| Crystal | Space group | System | Theory | Remark | Result | measured |
|---|---|---|---|---|---|---|
| Sr6TiMnSn2O14 | Amm2 | - | r2SCAN+rVV10 | - | magnetization M 0.12 μ_B/atom | - |
| hydrophilite (CaCl₂) | - | Bi substitutional on Ca, 1/8 substitution | PBEsol | - | total magnetic moment per cell 1 μ_B; largest atomic spin magnetic moment 0.324 μ_B | - |
| ordered Hf₂.₅Ti₀.₅CN₂ | P3̄m1, no. 164 | neutral Hf vacancy (site 2 of 3), 36-atom supercell | SG4 | - | DOS near E_F (about ±0.4 eV) 0.197 states/eV per atom | - |
| AlB₂ | P6/mmm, no. 191 | - | r²SCAN | - | a-axis lattice constant 2.994 Å; lattice parameter c 3.267 Å; density ρ 3.181 g/cm^3; ⟨d_NN⟩ 1.945 Å; minimum atomic pair distance r_min 1.729 Å | a = 3.01, c = 3.25 Å (C32), density 3.19 g/cm³ (298 K) |
| CuGdO₂ | - | thin film exposing the (112̄0) face, ca. 7 Å thick, in the ordered crystal's own setting, outermost Gd sites occupied by La | HISS | - | ionization potential 4.40 eV | - |
| AsCrPd | P6̄2m, no. 189 | - | r²SCAN | - | DOS near E_F (about ±0.4 eV) 0.234 states/eV per atom; spin polarization near the Fermi level 23.35 %; largest atomic spin magnetic moment 3.196 μ_B | - |
| Zn2InPN4 | Pmn21 | Zr substituting for In, 1 in 4 | HSE06 | doubtful: it includes the strain energy of another functional's geometry | ΔE_sub -1.80 eV | - |
| CaO₂Zn | Pnma, no. 62 | neutral O vacancy (5-fold site), 32-atom simulation cell, with respect to the elemental phases | r2SCAN+D3(BJ)-ATM | doubtful: it includes the strain energy of another functional's geometry | defect formation enthalpy ΔH_f 4.65 eV | - |
| (112̄0) CoCuPdSn surface | P3m1, no. 156 | 5.8 Å thick | PBEsol | - | workfunction 4.45 eV | - |
| Br₂NbO | C2, no. 5 | isolated sheet, 2L | r2SCAN+D3(BJ)-ATM | - | cleavage energy E_cl 0.20 J m-2 | - |
| (112̄0) BeNaP surface | P6₃/mmc, no. 194 | 5.5 Å thick | r²SCAN | - | ionization potential 4.75 eV | - |
| bridgmanite (MgO₃Si) | Pnma, no. 62 | - | HISS | - | calculated maximum gap around the Fermi energy 9.450 eV; calculated electronic gap between occupied and empty levels 9.450 eV | MgO3Si (enstatite, Pbca): band gap 8.8 eV (300 K, normal-incidence specular reflectance) |
| B₂La₄N₅ | C2/m, no. 12 | neutral interstitial N, 33-atom simulation cell, with respect to the elemental phases | SevenNet-l3i5 (machine-learned potential) | - | defect formation enthalpy ΔH_f 0.62 eV | - |
| antiperovskite InNNi₃ | - | P substitutional on N, 14.3% P doping | PBEsol | - | DOS near E_F (about ±0.4 eV) 0.467 states/eV per atom | - |
| Cu₆NiRu₂ | Immm, no. 71 | - | r²SCAN | - | calculated energy band gap 0.00 eV | - |
| Ag₂Al | P6̄2m, no. 189 | - | r²SCAN | - | a-axis lattice constant 7.726 Å; lattice parameter c 2.864 Å; density ρ 8.168 g/cm^3; ⟨d_NN⟩ 2.757 Å; average nearest-neighbor distance around Al (CN = 11) 2.800 Å | Ag2Al (Mg type (hP2), P63/mmc): density 8.12 g/cm³ |
| AgCo₅Ti₄ | P4/mmm, no. 123 | - | PBEsol | - | mean atomic volume 12.7 Å³/atom | - |
| Al₃As₆BGa₂ | Cm, no. 8 | Zn substitutional on Al (site 3 of 3), 1/18 substitution | PBEsol | - | ΔE_sub 0.86 eV | - |
| (1 0 0) Al₅SrZn₂ surface | Immm, no. 71 | 10.4 Å thick | r2SCAN+D4 | - | DOS near E_F (about ±0.2 eV) 0.330 states/eV per atom | - |
| AuBaSn | Imm2, no. 44 | - | PBEsol | - | softest optical mode frequency at q = 0 (negative if unstable) 43.99 1/cm | - |
| (101̄0) Al₃Ru₆TaTi₂ surface | P3̄m1, no. 164 | 7.4 Å thick | r²SCAN | - | γ_surf 2.92 J m-2 | - |
| Pd₃Pt₂Yb | Cmmm, no. 65 | - | r²SCAN | - | average nearest-neighbor distance around Pd (CN = 6) 2.673 Å | - |
| CaGe₂Rh₂ | I4/mmm, no. 139 | - | HSE06 | doubtful: it includes the strain energy of another functional's geometry | heat of formation -0.96 eV per atom | - |
| MoAs2 | P21 | - | LDA | - | DOS near E_F (about ±0.4 eV) 0.274 states/eV per atom | - |